First-principles data

| Crystal | Space group | Case | Method | Remark | Result |
|---|---|---|---|---|---|
| In3AlGa2P3Sb3 | P31c, No. 159 | - | PBEsol | - | max. Γ phonon freq. (computed cell) 405.2 1/cm; total energy minus that of the P31m configuration in which 67% of pairs are unlike 0.010 meV/atom |
| InYO2 | Pmmm, No. 47 | - | SevenNet-0 (machine-learned potential) | - | max. Γ phonon freq. (computed cell) 501.4 1/cm |
| CeAu4ZnGa | P4/nmm, No. 129 | - | PET-OMat-S (machine-learned potential) | - | max. Γ phonon freq. (computed cell) 174.3 1/cm; energy relative to the ordered I-4m2 structure -0.622 meV/atom |
| CuCdGaS3 | Cc, No. 9 | ordered P1 structure with 71% unlike-atom pairs | PBEsol | - | max. Γ phonon freq. (computed cell) 365.2 1/cm; energy relative to the ordered Cm structure 1.517 meV/atom |
| Ag3TeSe4 | Imma | - | PET-OMAD-S (machine-learned potential) | - | max. Γ phonon freq. (computed cell) 186.3 1/cm; total energy minus that of the C2/m configuration in which 42% of pairs are unlike 14.27 meV/atom |
| MgCdGe2As4 | P1, No. 1 | - | SevenNet-l3i5+D3(BJ) (machine-learned potential) | - | max. Γ phonon freq. (computed cell) 289.8 1/cm; energy relative to the ordered I-4 structure -0.655 meV/atom |
| KTlInF7 | Immm, No. 71 | ordered Imm2 structure with 100% unlike-atom pairs | SevenNet-l3i5 (machine-learned potential) | - | max. Γ phonon freq. (computed cell) 533.6 1/cm; energy relative to the ordered Amm2 structure -4.153 meV/atom |
| CuZnP2O7 | C2/m, No. 12 | - | SevenNet-l3i5 (machine-learned potential) | not the ground state | max. Γ phonon freq. (computed cell) 1103 1/cm; energy relative to the ordered C2 structure 0.259 meV/atom |
| NaLuRhSb | P4222, No. 93 | - | PET-MAD-S 1.6 (machine-learned potential) | - | max. Γ phonon freq. (computed cell) 250.7 1/cm; energy relative to the ordered F-43m structure 123.3 meV/atom |
| P | Pa-3, No. 205 | - | r²SCAN+D3(BJ) | - | max. Γ phonon freq. (computed cell) 793.8 1/cm |
| Sc2YAlN4 | Cm, No. 8 | - | PET-OMat-S (machine-learned potential) | - | max. Γ phonon freq. (computed cell) 688.7 1/cm; energy relative to the ordered P4mm structure -36.96 meV/atom |
| Ag2GaBSe4 | Ama2, No. 40 | - | SevenNet-0 (machine-learned potential) | - | max. Γ phonon freq. (computed cell) 569.4 1/cm; energy relative to the ordered I-4 structure 34.34 meV/atom |
| MgTl2HfTe4 | P42/mcm | - | PET-OMAD-S (machine-learned potential) | - | max. Γ phonon freq. (computed cell) 243.7 1/cm; energy relative to the ordered I-42m structure 70.80 meV/atom |
| Ag2GeSiTe4 | Aem2, No. 39 | - | MACE-MPA-0 (machine-learned potential) | - | max. Γ phonon freq. (computed cell) 288.8 1/cm; energy relative to the ordered Fmm2 structure 13.86 meV/atom |
| Li2CdGeSe2Te2 | Aem2, No. 39 | - | PET-OMAD-S+D3(BJ) (machine-learned potential) | - | max. Γ phonon freq. (computed cell) 455.6 1/cm; energy relative to the ordered Fmm2 structure 86.97 meV/atom |
| Os5Sn2Si | I4/mmm, No. 139 | - | PET-OMat-S (machine-learned potential) | - | max. Γ phonon freq. (computed cell) 295.4 1/cm |